When As_Te in CdMg₃Te₄ (P4̄3m) (ordered phase of the alloy) is calculated with DD-RSH-CAM (remark: a charge may not be stable; this method missed its lab check on levels), the zero phonon line (electron capture at charge 0) is 2.44 eV, the relaxation energy (electron capture at charge 0) is 0.45 eV, the mean phonon energy (electron capture at charge 0) is 25 meV, the lower bound on the Huang Rhys factor (electron capture at charge 0) is 18.1, the classical barrier to nonradiative capture (electron capture at charge 0) is 2.19 eV and the emission peak if radiative (electron capture at charge 0) is 1.99 eV.
When Au_Bi in rhombohedral Bi₂Se₃ (R3̄m) is calculated with r2SCAN+rVV10 with HSE06 band edges (remark: this method missed its lab check on levels), the zero phonon line (electron capture at charge +2) is 0.42 eV, the relaxation energy (electron capture at charge +2) is 0.22 eV, the mean phonon energy (electron capture at charge +2) is 16 meV, the lower bound on the Huang Rhys factor (electron capture at charge +2) is 13.9 and the classical barrier to nonradiative capture (electron capture at charge +2) is 0.04 eV.
We ran DD-RSH-CAM on interstitial Ta in GaAl3P4 (P-43m) (an ordered alloy) (remark: a lower state may be missing; this method missed its lab check on levels) and found that its zero phonon line (electron capture at charge +2) is 1.25 eV, its relaxation energy (electron capture at charge +2) is 0.17 eV, its mean phonon energy (electron capture at charge +2) is 35 meV, its lower bound on the Huang Rhys factor (electron capture at charge +2) is 4.9, its classical barrier to nonradiative capture (electron capture at charge +2) is 1.69 eV and its emission peak if radiative (electron capture at charge +2) is 1.08 eV.
When Ba_Ga in luzonite AlGa₃As₄ (ordered phase of the alloy) is calculated with DD-RSH-CAM (remark: this method missed its lab check on levels), the zero phonon line (electron capture at charge 0) is 1.15 eV, the relaxation energy (electron capture at charge 0) is 0.29 eV, the mean phonon energy (electron capture at charge 0) is 16 meV, the classical barrier to nonradiative capture (electron capture at charge 0) is 0.65 eV, the emission peak if radiative (electron capture at charge 0) is 0.86 eV and the emission width at 300 K (electron capture at charge 0) is 0.29 eV.
When Se_F in rutile MgF₂ is calculated with DD-RSH-CAM (remark: this method missed its lab check on levels), the zero phonon line (hole capture at charge -1) is 9.27 eV, the relaxation energy (hole capture at charge -1) is 2.02 eV, the mean phonon energy (hole capture at charge -1) is 47 meV, the lower bound on the Huang Rhys factor (hole capture at charge -1) is 42.7, the classical barrier to nonradiative capture (hole capture at charge -1) is 6.53 eV and the emission peak if radiative (hole capture at charge -1) is 7.26 eV.
When Mnᵢ in Zn₄SeS₃ (P4̄3m) (ordered phase of the alloy) is calculated with r2SCAN with HSE06 band edges (remark: a lower state may be missing), the zero phonon line (hole capture at charge +1) is 1.96 eV, the relaxation energy (hole capture at charge +1) is 0.91 eV, the mean phonon energy (hole capture at charge +1) is 24 meV, the lower bound on the Huang Rhys factor (hole capture at charge +1) is 38.4, the classical barrier to nonradiative capture (hole capture at charge +1) is 0.31 eV and the emission width at 300 K (hole capture at charge +1) is 0.53 eV.
When Ru_Pb in B1 PbS is calculated with DD-RSH-CAM (remark: this method missed its lab check on levels), the zero phonon line (hole capture at charge 0) is 0.35 eV, the relaxation energy (hole capture at charge 0) is 0.21 eV, the mean phonon energy (hole capture at charge 0) is 23 meV, the lower bound on the Huang Rhys factor (hole capture at charge 0) is 8.9 and the classical barrier to nonradiative capture (hole capture at charge 0) is 0.02 eV.
When Ba on Mg's site in MgZnO2 (Pmc21) (an ordered alloy) is calculated with DD-RSH-CAM, the zero phonon line (electron capture at charge +1) is 4.01 eV, the relaxation energy (electron capture at charge +1) is 1.15 eV, the mean phonon energy (electron capture at charge +1) is 49 meV, the lower bound on the Huang Rhys factor (electron capture at charge +1) is 23.2, the classical barrier to nonradiative capture (electron capture at charge +1) is 1.79 eV and the emission peak if radiative (electron capture at charge +1) is 2.86 eV.
We ran r2SCAN with HSE06 band edges on Nb on Sc's site in ScAl7N8 (Cm) (an ordered alloy) and found that its zero phonon line (hole capture at charge +1) is 3.18 eV, its relaxation energy (hole capture at charge +1) is 0.75 eV, its mean phonon energy (hole capture at charge +1) is 84 meV, its lower bound on the Huang Rhys factor (hole capture at charge +1) is 8.9, its classical barrier to nonradiative capture (hole capture at charge +1) is 1.97 eV and its emission width at 300 K (hole capture at charge +1) is 0.62 eV.
We ran DD-RSH-CAM on Ge_S in cubic ZnS and found that its zero phonon line (electron capture at charge +1) is 2.31 eV, its relaxation energy (electron capture at charge +1) is 0.67 eV, its mean phonon energy (electron capture at charge +1) is 24 meV, its lower bound on the Huang Rhys factor (electron capture at charge +1) is 27.4, its classical barrier to nonradiative capture (electron capture at charge +1) is 1.01 eV and its emission peak if radiative (electron capture at charge +1) is 1.64 eV.
When Sc_Ge in α-GeSe (Pnma) is calculated with r2SCAN+rVV10 with HSE06 band edges (remark: this method missed its lab check on levels), the zero phonon line (hole capture at charge -1) is 1.11 eV, the relaxation energy (hole capture at charge -1) is 0.56 eV, the mean phonon energy (hole capture at charge -1) is 15 meV, the lower bound on the Huang Rhys factor (hole capture at charge -1) is 37.3, the classical barrier to nonradiative capture (hole capture at charge -1) is 0.13 eV and the emission width at 300 K (hole capture at charge -1) is 0.41 eV.
When Crᵢ in Zn₇MgSe₈ (F4̄3m) (ordered phase of the alloy) is calculated with DD-RSH-CAM (remark: a lower state may be missing; this method missed its lab check on levels), the zero phonon line (electron capture at charge +2) is 1.69 eV, the relaxation energy (electron capture at charge +2) is 0.42 eV, the emission peak if radiative (electron capture at charge +2) is 1.27 eV and the emission width at 300 K (electron capture at charge +2) is 0.36 eV.
When Agᵢ in rhombohedral perovskite AlLaO₃ is calculated with DD-RSH-CAM (remark: a lower state may be missing; this method missed its lab check on levels), the zero phonon line (electron capture at charge +2) is 4.20 eV, the relaxation energy (electron capture at charge +2) is 1.24 eV, the mean phonon energy (electron capture at charge +2) is 81 meV, the lower bound on the Huang Rhys factor (electron capture at charge +2) is 15.3, the classical barrier to nonradiative capture (electron capture at charge +2) is 1.77 eV and the emission peak if radiative (electron capture at charge +2) is 2.96 eV.
We ran HSE on Wᵢ in Bi₃SbTe₆ (R3̄m) (ordered phase of the alloy) (remark: a lower state may be missing; a charge may not be stable; this method missed its lab check on levels) and found that its zero phonon line (hole capture at charge +2) is 0.46 eV, its relaxation energy (hole capture at charge +2) is 0.53 eV, its mean phonon energy (hole capture at charge +2) is 10 meV, its lower bound on the Huang Rhys factor (hole capture at charge +2) is 50.3 and its classical barrier to nonradiative capture (hole capture at charge +2) is 0.00 eV.
When Nb on Ge's site in Ge4Se3S (P-1) (an ordered alloy, on the 2i site with 1 S + 2 Se neighbours at a mean 2.53 Å) is calculated with DD-RSH-CAM, the zero phonon line (electron capture at charge +1) is 0.84 eV, the relaxation energy (electron capture at charge +1) is 0.52 eV and the classical barrier to nonradiative capture (electron capture at charge +1) is 0.05 eV.
When Ge_Mo in 2H-MoTe₂ (P6₃/mmc) is calculated with DD-RSH-CAM (remark: not converged with the cell's size), the zero phonon line (hole capture at charge -1) is 0.60 eV, the relaxation energy (hole capture at charge -1) is 0.09 eV, the emission peak if radiative (hole capture at charge -1) is 0.51 eV and the emission width at 300 K (hole capture at charge -1) is 0.16 eV.
When Arᵢ in Al₇BN₈ (Cm) (ordered phase of the alloy) is calculated with DD-RSH-CAM (remark: the carriers may be the host's own; a lower state may be missing; the guest may have taken a host atom's site; this method missed its lab check on levels), the zero phonon line (electron capture at charge +3) is 4.17 eV, the relaxation energy (electron capture at charge +3) is 1.41 eV, the mean phonon energy (electron capture at charge +3) is 95 meV, the lower bound on the Huang Rhys factor (electron capture at charge +3) is 14.8, the classical barrier to nonradiative capture (electron capture at charge +3) is 1.35 eV and the emission peak if radiative (electron capture at charge +3) is 2.76 eV.
We ran HSE on Ga-site vanadium in α-Ga₂O₃ (remark: this method missed its lab check on levels) and found that its zero phonon line (hole capture at charge 0) is 2.64 eV, its relaxation energy (hole capture at charge 0) is 1.10 eV, its mean phonon energy (hole capture at charge 0) is 72 meV, its lower bound on the Huang Rhys factor (hole capture at charge 0) is 15.3, its classical barrier to nonradiative capture (hole capture at charge 0) is 0.54 eV and its emission peak if radiative (hole capture at charge 0) is 1.54 eV.
We ran DD-RSH-CAM on Nb_Pb in tetragonal TiPbO₃ (P4mm) and found that its zero phonon line (electron capture at charge +3) is 1.99 eV, its relaxation energy (electron capture at charge +3) is 0.86 eV, its mean phonon energy (electron capture at charge +3) is 75 meV, its lower bound on the Huang Rhys factor (electron capture at charge +3) is 11.4, its classical barrier to nonradiative capture (electron capture at charge +3) is 0.37 eV and its emission peak if radiative (electron capture at charge +3) is 1.13 eV.
We ran r2SCAN with HSE06 band edges + a polaron self-interaction correction on Gd_B in cubic BN (remark: not converged with the cell's size) and found that its zero phonon line (electron capture at charge +1) is 5.09 eV, its relaxation energy (electron capture at charge +1) is 0.61 eV, its mean phonon energy (electron capture at charge +1) is 119 meV, its classical barrier to nonradiative capture (electron capture at charge +1) is 8.21 eV and its emission width at 300 K (electron capture at charge +1) is 0.64 eV.
We ran DD-RSH-CAM on Mo_Si in Si₂CN₄ (Aea2) and found that its zero phonon line (hole capture at charge -1) is 4.50 eV, its relaxation energy (hole capture at charge -1) is 1.33 eV, its mean phonon energy (hole capture at charge -1) is 91 meV, its classical barrier to nonradiative capture (hole capture at charge -1) is 1.90 eV, its emission peak if radiative (hole capture at charge -1) is 3.18 eV and its emission width at 300 K (hole capture at charge -1) is 0.84 eV.
When C_O in zircon (ZrSiO₄) is calculated with r2SCAN with HSE06 band edges (remark: an unsure finite-size correction), the zero phonon line (electron capture at charge +4) is 3.35 eV, the relaxation energy (electron capture at charge +4) is 1.25 eV, the mean phonon energy (electron capture at charge +4) is 119 meV, the classical barrier to nonradiative capture (electron capture at charge +4) is 0.88 eV and the emission width at 300 K (electron capture at charge +4) is 0.92 eV.
We ran HSE on Rh_Cu in Cu₂O (Pn3̄m) and found that its zero phonon line (hole capture at charge -1) is 1.52 eV, its relaxation energy (hole capture at charge -1) is 0.10 eV, its emission peak if radiative (hole capture at charge -1) is 1.42 eV and its emission width at 300 K (hole capture at charge -1) is 0.17 eV.
When Ag_Al in AlIn₃As₄ (P4̄3m) (ordered phase of the alloy) is calculated with DD-RSH-CAM, the zero phonon line (electron capture at charge -1) is 0.63 eV, the relaxation energy (electron capture at charge -1) is 0.14 eV, the mean phonon energy (electron capture at charge -1) is 17 meV, the lower bound on the Huang Rhys factor (electron capture at charge -1) is 8.1, the classical barrier to nonradiative capture (electron capture at charge -1) is 0.42 eV and the emission peak if radiative (electron capture at charge -1) is 0.49 eV.